Calculated properties

Formula; Space group; System; Method; Result
Zr3AlN (zirconium aluminum nitride); Cmcm, orthorhombic; -1.5% (001) biaxial strain; DFT (PBE); mean atomic volume 17.2 A^3/atom
Pb2FeMoO6 (lead iron molybdenum oxide); C2/m, monoclinic; -; PBE+U; "lattice constant a 9.759 angstrom; length of lattice vector b 5.732 angstrom; lattice parameter c 5.781 angstrom; lattice angle β of the conventional cell 126.3 deg"